DFT results

Calculations on NaCuSiF$_{6}$ in P$\bar{3}$1c with r2SCAN meta-GGA yield a D$_{calc}$ of 3.49 g/cm³, an energy relative to the most stable decomposition products of 87 meV per atom and a crystal binding energy relative to isolated atoms of 4.49 eV per atom.

Calculations on LiCdP in R$\bar{3}$m with r2SCAN meta-GGA yield a D$_{calc}$ of 4.36 g/cm³ and a crystal binding energy relative to isolated atoms of 2.55 eV per atom.

With r2SCAN meta-GGA, we obtain for CaBeH$_{4}$ in Cmcm a D$_{calc}$ of 1.39 g/cm³, an energy relative to the most stable decomposition products of 11 meV per atom and a crystal binding energy relative to isolated atoms of 2.99 eV per atom.

Calculations on PtO$_{2}$ in Cmmm (no spin) with r2SCAN+rVV10 yield a D$_{calc}$ of 10.05 g/cm³, a crystal binding energy relative to isolated atoms of 4.41 eV per atom and a D(E$_{F}$) of 0.586 per eV per atom. Measurements on PtO2 (phase not stated) find a density of 10200 kg/m³ (298 K).

Calculations on KAgSe in I4$_{1}$/amd with DFT (PBE) yield a D$_{calc}$ of 3.04 g/cm³, an energy relative to the most stable decomposition products of 18 meV per atom and a crystal binding energy relative to isolated atoms of 2.69 eV per atom. When KAgSe (PbFCl type, P4/nmm) is measured, the density is 4.84 g/cm³ (X-ray density, X-ray diffraction).

Calculations on Ti$_{2}$TaSn in P4$_{2}$/mmc with DFT (PBE) yield a D$_{calc}$ of 8.95 g/cm³, an energy relative to the most stable decomposition products of 70 meV per atom, a crystal binding energy relative to isolated atoms of 5.65 eV per atom and a D(E$_{F}$) of 1.76 per eV per atom.

With r2SCAN meta-GGA, we obtain for V$_{3}$Os$_{4}$Si in Im$\bar{3}$m a D$_{calc}$ of 14.63 g/cm³, an energy relative to the most stable decomposition products of 43 meV per atom, a crystal binding energy relative to isolated atoms of 6.74 eV per atom and a D(E$_{F}$) of 0.69 per eV per atom.

With r2SCAN meta-GGA, we obtain for SrBeGe in P6$_{3}$/mmc a D$_{calc}$ of 4.25 g/cm³, an energy relative to the most stable decomposition products of 30 meV per atom, a crystal binding energy relative to isolated atoms of 3.61 eV per atom and a D(E$_{F}$) of 0.20 per eV per atom.

Calculations on Cs$_{3}$OI in Pm$\bar{3}$m with r2SCAN+rVV10 yield a D$_{calc}$ of 4.62 g/cm³, an energy relative to the most stable decomposition products of 72 meV per atom and a crystal binding energy relative to isolated atoms of 2.76 eV per atom.

Calculations on TaRhSn in P6$_{3}$/mmc with r2SCAN meta-GGA yield a D$_{calc}$ of 12.99 g/cm³, an energy relative to the most stable decomposition products of 233 meV per atom, a crystal binding energy relative to isolated atoms of 5.80 eV per atom and a D(E$_{F}$) of 0.60 per eV per atom.

With r2SCAN+rVV10, we obtain for LiMnP in P4$_{2}$/mmc a D$_{calc}$ of 3.27 g/cm³, an energy relative to the most stable decomposition products of 65 meV per atom and a crystal binding energy relative to isolated atoms of 3.57 eV per atom. As measured, LiMnP (LiMnP type, P4/nmm) has a density of 3.05 g/cm³ (measured density).

With r2SCAN meta-GGA, we obtain for Cs2CdTl7 in P4mm a D$_{calc}$ of 8.30 g/cm³, an energy relative to the most stable decomposition products of 19 meV per atom, a crystal binding energy relative to isolated atoms of 1.82 eV per atom and a D(E$_{F}$) of 0.51 per eV per atom.

With DFT (PBE), we obtain for RbInTe$_{2}$ in I4/mcm a D$_{calc}$ of 4.89 g/cm³ and a crystal binding energy relative to isolated atoms of 2.69 eV per atom.

Calculations on α-Si3N4 in P31c with r2SCAN meta-GGA yield a D$_{calc}$ of 3.19 g/cm³, an energy relative to the most stable decomposition products of -497 meV per atom and a crystal binding energy relative to isolated atoms of 6.02 eV per atom. When it is measured, the density is 3.17 g/cm³ (trigonal) and the cohesive energy is 3993.2 kJ/mol (α).

With r2SCAN meta-GGA, we obtain for ZnMnS$_{2}$ in Pna2$_{1}$ a D$_{calc}$ of 3.73 g/cm³, an energy relative to the most stable decomposition products of 11 meV per atom and a crystal binding energy relative to isolated atoms of 3.69 eV per atom.

Calculations on OsSbO$_{4}$ in C2/c with r2SCAN meta-GGA yield a D$_{calc}$ of 8.34 g/cm³ and a crystal binding energy relative to isolated atoms of 4.92 eV per atom.

With r2SCAN+rVV10, we obtain for Cs$_{2}$NaGaBr$_{6}$ in Fm$\bar{3}$m a D$_{calc}$ of 4.38 g/cm³ and an energy relative to the most stable decomposition products of 40 meV per atom.

With r2SCAN+rVV10, we obtain for MgVO$_{3}$ in P$\bar{1}$ a D$_{calc}$ of 4.14 g/cm³, an energy relative to the most stable decomposition products of 13 meV per atom and a crystal binding energy relative to isolated atoms of 5.90 eV per atom.

With r2SCAN meta-GGA, we obtain for Mn$_{3}$Co$_{4}$AlC in Pmmm a D$_{calc}$ of 7.22 g/cm³, a crystal binding energy relative to isolated atoms of 4.56 eV per atom and a D(E$_{F}$) of 0.59 per eV per atom.

With r2SCAN meta-GGA, we obtain for CoFeF$_{6}$ in P2$_{1}$/c a D$_{calc}$ of 3.83 g/cm³, an energy relative to the most stable decomposition products of -4 meV per atom and a crystal binding energy relative to isolated atoms of 4.22 eV per atom.

With DFT (PBE), we obtain for Cs$_{2}$Au$_{2}$Hg in P$\bar{4}$m2 a D$_{calc}$ of 6.62 g/cm³, an energy relative to the most stable decomposition products of 29 meV per atom and a crystal binding energy relative to isolated atoms of 1.81 eV per atom.

Calculations on CsCrS$_{2}$ in P$\bar{1}$ with r2SCAN meta-GGA yield a D$_{calc}$ of 3.35 g/cm³, an energy relative to the most stable decomposition products of 53 meV per atom and a crystal binding energy relative to isolated atoms of 3.67 eV per atom.

With r2SCAN+rVV10, we obtain for AuScF$_{6}$ in Cmcm a D$_{calc}$ of 4.81 g/cm³, an energy relative to the most stable decomposition products of 44 meV per atom and a crystal binding energy relative to isolated atoms of 4.34 eV per atom.

Calculations on BiP$_{6}$F$_{3}$ in P$\bar{1}$ with r2SCAN+rVV10 yield a D$_{calc}$ of 4.25 g/cm³, an energy relative to the most stable decomposition products of 56 meV per atom and a crystal binding energy relative to isolated atoms of 3.66 eV per atom.